First-principles data

alpha-Ge, complex formed by a C substitutional and a Ga substitutional (CGe–GaGe), at the measured lattice, charge -1, C3v symmetry, local vibrational mode: the 2nd highest of 2 by r2SCAN meta-GGA → share of the mode's kinetic energy (on the defect's C) 0.94, share of the mode's kinetic energy (on a Ga 2.12 Å from the defect's C) 0.03, angle of the motion from a ⟨111⟩ direction (for the defect's C) 1 degrees
hexagonal GaN, complex formed by B replacing Ga and Mn replacing Ga (BGa–MnGa), charge -1, C1 symmetry, local vibrational mode: the 2nd highest of 7 by r2SCAN meta-GGA (remark: may lie within the host's longitudinal optical band) → share of the mode's kinetic energy (on the defect's B) 0.28, share of the mode's kinetic energy (on an N 1.58 Å from the defect's B) 0.18, share of the mode's kinetic energy (on an N 1.66 Å from the defect's B) 0.13, share of the mode's kinetic energy (on a nearby N) 0.08, share of the mode's kinetic energy (on an N 1.69 Å from the defect's B) 0.05, share of the mode's kinetic energy (on an N 1.71 Å from the defect's B) 0.05
monoclinic ZrO2, complex formed by N replacing O and Sr replacing Zr (NO–SrZr), charge +3, at a 3-fold site of O, C1 symmetry, local vibrational mode: the highest of 2 by r2SCAN meta-GGA → share of the mode's kinetic energy (on the defect's N) 0.56, share of the mode's kinetic energy (on an O 1.27 Å from the defect's N, the higher in share of 2 such) 0.29, share of the mode's kinetic energy (on an O 1.27 Å from the defect's N, the lower in share of 2 such) 0.15
cubic Y2O3, complex formed by Si replacing Y and Zr replacing Y (SiY–ZrY), charge 0, C1 symmetry, local vibrational mode: the 2nd highest of 3, mainly a stretch of O-Si by r2SCAN meta-GGA → share of the mode's kinetic energy (on an O 1.70 Å from the defect's Si, the higher in share of 2 such) 0.55, share of the mode's kinetic energy (on the defect's Si) 0.35, share of the mode's kinetic energy (on an O 1.70 Å from the defect's Si, the lower in share of 2 such) 0.02, angle of the motion from a ⟨100⟩ direction (for the defect's Si) 25 degrees
4H-SiC in P63mc, As on Si's site next to P on Si's site, 4H polytype, charge 0, Cs symmetry, local vibrational mode: the highest of 2, mainly a stretch of C-P by r2SCAN meta-GGA (remark: the structure may be metastable in r2SCAN) → share of the mode's kinetic energy (on a C 1.68 Å from the defect's P) 0.79, share of the mode's kinetic energy (on the defect's P) 0.14
hexagonal La2O3, complex formed by Hf replacing La and H in an interstitial position (Hf_La–H_i), charge 0, at a 4-fold site of O, Cs symmetry, local vibrational mode: the highest of 5 by r2SCAN meta-GGA → share of the mode's kinetic energy (on the defect's H) 0.97, angle of the motion from the c axis (for the defect's H) 90 degrees
wurtzite ZnO in P63mc, S on O's site next to a vacancy of Zn, charge -2, Cs symmetry, local vibrational mode: the 4th highest of 4 found about its light atoms, in a phonon gap by r2SCAN meta-GGA → share of the mode's kinetic energy (on a nearby Zn, the 4th highest in share of 4 such) 0.06, share of the mode's kinetic energy (on a Zn 2.23 Å from the defect's S) 0.04, share of the mode's kinetic energy (on a Zn 2.24 Å from the defect's S) 0.03
CuAu-I ordered In0.5Ga0.5As in P-4m2, tetragonal, complex formed by S replacing As and a Ga vacancy (SAs–VGa), In and Ga in alternate (001) planes (the real alloy is mostly random), charge -2, Cs symmetry, local vibrational mode: the 2nd highest of 2 by r2SCAN meta-GGA → share of the mode's kinetic energy (on the defect's S) 0.84, share of the mode's kinetic energy (on an In 2.56 Å from the defect's S, the higher in share of 2 such) 0.04, share of the mode's kinetic energy (on an In 2.56 Å from the defect's S, the lower in share of 2 such) 0.04, angle of the motion from the c axis (for the defect's S) 90 degrees